monoclinic intermetallic MgIn (C2/m); r2SCAN meta-GGA; bare Drude plasma energy: 8.64 eV; minimum principal-axis bare plasma energy ħω_p,min: 7.42 eV; lowest plasmon frequency: 11.37 eV; plasmonic quality factor −ε_1/ε_2 at 633 nm: 1.4; percentage of solar radiation absorbed by an opaque slab: 15 %; VLT (10 nm film): 14 %
monoclinic Pt8Ga2Si (platinum gallium silicide) (C2/m); r2SCAN meta-GGA; bare Drude plasma energy: 3.64 eV; minimum principal-axis bare plasma energy ħω_p,min: 2.72 eV; lowest plasmon frequency: 17.92 eV; plasmonic quality factor −ε_1/ε_2 at 633 nm: 0.11; percentage of solar radiation absorbed by an opaque slab: 38 %; VLT (10 nm film): 21 %
Ba2Ir3PtSn4 (P-4m2); r2SCAN meta-GGA; bare Drude plasma energy: 3.69 eV; minimum principal-axis bare plasma energy ħω_p,min: 1.77 eV; lowest plasmon frequency: 11.84 eV; plasmonic quality factor −ε_1/ε_2 at 633 nm: 0.26; percentage of solar radiation absorbed by an opaque slab: 40 %; VLT (10 nm film): 35 %
tetragonal BaTa2As2 (barium tantalum arsenide) (I4/mmm); r2SCAN meta-GGA; bare Drude plasma energy: 3.87 eV; minimum principal-axis bare plasma energy ħω_p,min: 2.29 eV; lowest plasmon frequency: 14.20 eV; percentage of solar radiation absorbed by an opaque slab: 57 %; VLT (10 nm film): 40 %; bandwidth of hyperbolic dispersion: 0.21 eV
orthorhombic intermetallic ScNi5Al7 (Imm2); r2SCAN meta-GGA; bare Drude plasma energy: 2.85 eV; minimum principal-axis bare plasma energy ħω_p,min: 2.28 eV; lowest plasmon frequency: 17.47 eV; plasmonic quality factor −ε_1/ε_2 at 633 nm: 0.05; percentage of solar radiation absorbed by an opaque slab: 41 %; VLT (10 nm film): 26 %
tetragonal intermetallic La5Pt4AuAl15 (I4mm); r2SCAN meta-GGA; bare Drude plasma energy: 3.87 eV; minimum principal-axis bare plasma energy ħω_p,min: 2.91 eV; lowest plasmon frequency: 13.41 eV; plasmonic quality factor −ε_1/ε_2 at 633 nm: 0.29; percentage of solar radiation absorbed by an opaque slab: 40 %; VLT (10 nm film): 26 %
tetragonal intermetallic YPd2In7 (I4/mmm); r2SCAN meta-GGA; bare Drude plasma energy: 5.28 eV; minimum principal-axis bare plasma energy ħω_p,min: 4.27 eV; lowest plasmon frequency: 12.02 eV; plasmonic quality factor −ε_1/ε_2 at 633 nm: 0.47; percentage of solar radiation absorbed by an opaque slab: 32 %; VLT (10 nm film): 18 %
orthorhombic Hf2PtN (hafnium platinum nitride) (Cmcm); r2SCAN meta-GGA; bare Drude plasma energy: 4.19 eV; minimum principal-axis bare plasma energy ħω_p,min: 2.99 eV; lowest plasmon frequency: 15.07 eV; percentage of solar radiation absorbed by an opaque slab: 45 %; VLT (10 nm film): 26 %; bandwidth of hyperbolic dispersion: 0.00 eV
orthorhombic intermetallic BaAl2 (Imma); r2SCAN meta-GGA; bare Drude plasma energy: 1.82 eV; minimum principal-axis bare plasma energy ħω_p,min: 1.39 eV; lowest plasmon frequency: 11.04 eV; percentage of solar radiation absorbed by an opaque slab: 43 %; VLT (10 nm film): 16 %; bandwidth of hyperbolic dispersion: 0.00 eV
tetragonal La2AgAl4Si3 (lanthanum silver aluminum silicide) (P-4m2); r2SCAN meta-GGA; bare Drude plasma energy: 3.95 eV; minimum principal-axis bare plasma energy ħω_p,min: 3.71 eV; lowest plasmon frequency: 14.12 eV; plasmonic quality factor −ε_1/ε_2 at 633 nm: 0.30; percentage of solar radiation absorbed by an opaque slab: 35 %; VLT (10 nm film): 22 %
orthorhombic intermetallic Zr3Pd3In2Al (Amm2); r2SCAN meta-GGA; bare Drude plasma energy: 2.57 eV; minimum principal-axis bare plasma energy ħω_p,min: 0.94 eV; lowest plasmon frequency: 13.71 eV; percentage of solar radiation absorbed by an opaque slab: 44 %; VLT (10 nm film): 19 %; bandwidth of hyperbolic dispersion: 0.22 eV
tetragonal Sr2Rh4InAs3 (strontium rhodium indium arsenide) (P-4m2); r2SCAN meta-GGA; bare Drude plasma energy: 3.40 eV; minimum principal-axis bare plasma energy ħω_p,min: 2.98 eV; lowest plasmon frequency: 13.72 eV; plasmonic quality factor −ε_1/ε_2 at 633 nm: 0.29; percentage of solar radiation absorbed by an opaque slab: 43 %; VLT (10 nm film): 34 %
tetragonal intermetallic CaIr2Ga2 (I4/mmm); r2SCAN meta-GGA; bare Drude plasma energy: 3.12 eV; minimum principal-axis bare plasma energy ħω_p,min: 2.41 eV; lowest plasmon frequency: 13.70 eV; plasmonic quality factor −ε_1/ε_2 at 633 nm: 0.07; percentage of solar radiation absorbed by an opaque slab: 45 %; VLT (10 nm film): 28 %
tetragonal Y2CrAuC (yttrium chromium gold carbide) (P4/mmm); r2SCAN meta-GGA; bare Drude plasma energy: 3.83 eV; minimum principal-axis bare plasma energy ħω_p,min: 3.18 eV; lowest plasmon frequency: 8.31 eV; percentage of solar radiation absorbed by an opaque slab: 52 %; VLT (10 nm film): 36 %; bandwidth of hyperbolic dispersion: 0.00 eV
BiRhS2 (P3m1); r2SCAN+rVV10; bare Drude plasma energy: 4.44 eV; minimum principal-axis bare plasma energy ħω_p,min: 1.26 eV; lowest plasmon frequency: 6.59 eV; onset of interband transitions: 0.52 eV; percentage of solar radiation absorbed by an opaque slab: 47 %; VLT (10 nm film): 28 %
MgTiAu2 (Fm-3m); r2SCAN meta-GGA; bare Drude plasma energy: 4.80 eV; lowest plasmon frequency: 11.22 eV; percentage of solar radiation absorbed by an opaque slab: 45 %; VLT (10 nm film): 34 %; ⟨ε_2^inter⟩ (800–2500 nm): 29
orthorhombic intermetallic ScHfPd2Al4 (Amm2); r2SCAN meta-GGA; bare Drude plasma energy: 3.54 eV; minimum principal-axis bare plasma energy ħω_p,min: 1.73 eV; lowest plasmon frequency: 15.90 eV; plasmonic quality factor −ε_1/ε_2 at 633 nm: 0.07; percentage of solar radiation absorbed by an opaque slab: 44 %; VLT (10 nm film): 24 %
Cu5Ge2 (R3m); r2SCAN meta-GGA; bare Drude plasma energy: 7.48 eV; minimum principal-axis bare plasma energy ħω_p,min: 7.20 eV; lowest plasmon frequency: 15.27 eV; plasmonic quality factor −ε_1/ε_2 at 633 nm: 1.1; percentage of solar radiation absorbed by an opaque slab: 28 %; VLT (10 nm film): 46 %
tetragonal Sr2IrInN (strontium iridium indium nitride) (P4/mmm); r2SCAN meta-GGA; bare Drude plasma energy: 4.99 eV; minimum principal-axis bare plasma energy ħω_p,min: 4.66 eV; lowest plasmon frequency: 12.31 eV; plasmonic quality factor −ε_1/ε_2 at 633 nm: 1.5; percentage of solar radiation absorbed by an opaque slab: 35 %; VLT (10 nm film): 53 %
Y4GaPTe2 (P2/m); r2SCAN+rVV10; bare Drude plasma energy: 2.18 eV; minimum principal-axis bare plasma energy ħω_p,min: 1.88 eV; lowest plasmon frequency: 15.68 eV; percentage of solar radiation absorbed by an opaque slab: 61 %; VLT (10 nm film): 49 %; bandwidth of hyperbolic dispersion: 0.00 eV
cubic intermetallic SrLaAuZn (F-43m); r2SCAN meta-GGA; bare Drude plasma energy: 4.32 eV; lowest plasmon frequency: 4.40 eV; width of the transparency window above the plasmon: 0.00 eV; plasmonic quality factor −ε_1/ε_2 at 633 nm: 0.37; percentage of solar radiation absorbed by an opaque slab: 37 %; VLT (10 nm film): 37 %
EuAl4 (I4/mmm); r2SCAN meta-GGA; bare Drude plasma energy: 3.90 eV; minimum principal-axis bare plasma energy ħω_p,min: 2.91 eV; lowest plasmon frequency: 13.62 eV; percentage of solar radiation absorbed by an opaque slab: 40 %; VLT (10 nm film): 16 %; bandwidth of hyperbolic dispersion: 0.00 eV
hexagonal intermetallic Zn2In3 (P63/mmc); r2SCAN meta-GGA; bare Drude plasma energy: 6.70 eV; minimum principal-axis bare plasma energy ħω_p,min: 6.50 eV; lowest plasmon frequency: 11.26 eV; plasmonic quality factor −ε_1/ε_2 at 633 nm: 1.5; percentage of solar radiation absorbed by an opaque slab: 16 %; VLT (10 nm film): 14 %
monoclinic intermetallic Ni3Cu2Ga2 (C2/m); r2SCAN meta-GGA; bare Drude plasma energy: 5.84 eV; minimum principal-axis bare plasma energy ħω_p,min: 4.96 eV; lowest plasmon frequency: 16.42 eV; plasmonic quality factor −ε_1/ε_2 at 633 nm: 0.54; percentage of solar radiation absorbed by an opaque slab: 34 %; VLT (10 nm film): 30 %
tetragonal intermetallic HfNb4Mn5 (P4/mmm); r2SCAN meta-GGA; bare Drude plasma energy: 4.58 eV; minimum principal-axis bare plasma energy ħω_p,min: 4.20 eV; lowest plasmon frequency: 11.26 eV; percentage of solar radiation absorbed by an opaque slab: 41 %; VLT (10 nm film): 9 %; bandwidth of hyperbolic dispersion: 0.00 eV
tetragonal intermetallic Nb2WRh9 (P4/mmm); r2SCAN meta-GGA; bare Drude plasma energy: 5.36 eV; minimum principal-axis bare plasma energy ħω_p,min: 5.19 eV; lowest plasmon frequency: 9.76 eV; percentage of solar radiation absorbed by an opaque slab: 34 %; VLT (10 nm film): 7 %; bandwidth of hyperbolic dispersion: 0.00 eV
tetragonal SrCu2Sb2 (strontium copper antimonide) (P4/nmm); r2SCAN meta-GGA; bare Drude plasma energy: 4.71 eV; minimum principal-axis bare plasma energy ħω_p,min: 2.50 eV; lowest plasmon frequency: 13.47 eV; percentage of solar radiation absorbed by an opaque slab: 49 %; VLT (10 nm film): 34 %; bandwidth of hyperbolic dispersion: 0.53 eV
Zr2Ru5AlSi2 (P4/mbm); r2SCAN meta-GGA; bare Drude plasma energy: 2.48 eV; minimum principal-axis bare plasma energy ħω_p,min: 1.52 eV; lowest plasmon frequency: 20.91 eV; percentage of solar radiation absorbed by an opaque slab: 50 %; VLT (10 nm film): 20 %; bandwidth of hyperbolic dispersion: 0.00 eV
orthorhombic intermetallic SrAu5Ga2 (Immm); r2SCAN meta-GGA; bare Drude plasma energy: 5.35 eV; minimum principal-axis bare plasma energy ħω_p,min: 4.74 eV; lowest plasmon frequency: 11.47 eV; plasmonic quality factor −ε_1/ε_2 at 633 nm: 0.74; percentage of solar radiation absorbed by an opaque slab: 29 %; VLT (10 nm film): 27 %
orthorhombic Ni12GeB5 (Immm); r2SCAN meta-GGA; bare Drude plasma energy: 2.80 eV; minimum principal-axis bare plasma energy ħω_p,min: 2.58 eV; lowest plasmon frequency: 21.44 eV; plasmonic quality factor −ε_1/ε_2 at 633 nm: 0.33; percentage of solar radiation absorbed by an opaque slab: 36 %; VLT (10 nm film): 24 %
ScPd6In5 (Cmmm); r2SCAN meta-GGA; bare Drude plasma energy: 5.34 eV; minimum principal-axis bare plasma energy ħω_p,min: 4.86 eV; lowest plasmon frequency: 11.87 eV; plasmonic quality factor −ε_1/ε_2 at 633 nm: 0.29; percentage of solar radiation absorbed by an opaque slab: 36 %; VLT (10 nm film): 32 %
tetragonal intermetallic ScIr4Al3 (P4/mmm); r2SCAN meta-GGA; bare Drude plasma energy: 3.40 eV; minimum principal-axis bare plasma energy ħω_p,min: 3.19 eV; lowest plasmon frequency: 20.12 eV; percentage of solar radiation absorbed by an opaque slab: 50 %; VLT (10 nm film): 27 %; bandwidth of hyperbolic dispersion: 0.00 eV